Calculations on MnO3Zr in R-3 with HSE06 yield a calculated energy band gap of 4.60 eV.

Calculations on BrI2Rb3 in P-3m1 with HSE06 yield a calculated energy band gap of 4.88 eV.

With r2SCAN, we obtain for Ag4MgSn in C2/m a calculated energy band gap of 0.00 eV.

With r2SCAN+rVV10, we obtain for Si2O3Cl2 in R-3 a calculated energy band gap of 6.27 eV.

With r2SCAN, we obtain for Ag2F6SrZn in P21/c a calculated energy band gap of 2.41 eV.

Calculations on As4HfNi2Pd2TiZr in Pm with r2SCAN yield a calculated energy band gap of 0.00 eV.

Calculations on BaCaO6Pu in P-31c with HSE06 yield a calculated energy band gap of 2.47 eV.

Calculations on CaK2Sb2Yb in P-4m2 with HSE06 yield a calculated energy band gap of 1.82 eV.

With HSE06, we obtain for BrCl2Cs2IPb in I4mm a calculated energy band gap of 3.18 eV.

With HSE06, we obtain for GeLa3S6 in Cmc21 a calculated energy band gap of 0.59 eV.

Calculations on O5Ru2 in C2/m with HSE06 yield a calculated energy band gap of 1.71 eV.

Calculations on C10H8N4O2 in P21/c with HSE06 yield a calculated energy band gap of 2.29 eV.

Calculations on Cu6CmO8Cl in Fm-3m with HSE06 yield a calculated energy band gap of 0.00 eV.

Calculations on Be2H8LaLi in P-3 with HSE06 yield a calculated energy band gap of 4.27 eV.

Calculations on BiF6HgTl in P-31c with r2SCAN yield a calculated energy band gap of 3.15 eV.

Calculations on Nd2Rb3SmTe6 in C2/m with HSE06 (remark: 4f levels left out) yield a calculated energy band gap of 1.90 eV.

Calculations on Mo2TiV in F-43m with r2SCAN yield a calculated energy band gap of 0.00 eV.

With HSE06, we obtain for Pb3O2(SO4) in P21/m a calculated energy band gap of 3.88 eV.

With HSE06, we obtain for Co3Ni4Rh in C2/m a calculated energy band gap of 0.00 eV.

With HSE06, we obtain for K3S6Th2Y in C2/m a calculated energy band gap of 0.00 eV.

Calculations on AlHfPd in Pnma with r2SCAN yield a calculated energy band gap of 0.00 eV.

Calculations on Au2Cu2Pt in Cmmm with r2SCAN yield a calculated energy band gap of 0.00 eV.

Calculations on K2Po(OH)6 in R-3 with r2SCAN yield a calculated energy band gap of 3.63 eV.

Calculations on Ge4Pt3TiY2 in P-4m2 with HSE06 yield a calculated energy band gap of 0.00 eV.

Calculations on Al2C2Sr in P-3m1 with HSE06 yield a calculated energy band gap of 1.12 eV.

Calculations on Cm4NiRh3 in Pmm2 with r2SCAN yield a calculated energy band gap of 0.00 eV.

Calculations on AgNiSe4 in P2/c with r2SCAN yield a calculated energy band gap of 0.00 eV.

Calculations on Ba4FeNbO8 in P21/c with HSE06 yield a calculated energy band gap of 3.97 eV.

With HSE06, we obtain for BMn3O5 in Pbam a calculated energy band gap of 1.82 eV.

Calculations on Li2O39V18 in C2/m with HSE06 yield a calculated energy band gap of 0.00 eV.

With r2SCAN+rVV10, we obtain for Ba6TeS5 in C2/m a calculated energy band gap of 2.25 eV.

With HSE06, we obtain for LiCaMoO4Cl in P21/m a calculated energy band gap of 5.63 eV.